First-principles data

crystal; symmetry; system; method; theoretical lowest direct bandgap [eV]
orthorhombic SrHgPBr; Pmm2; -2% uniaxial strain along [010]; HSE06@PBE; 1.625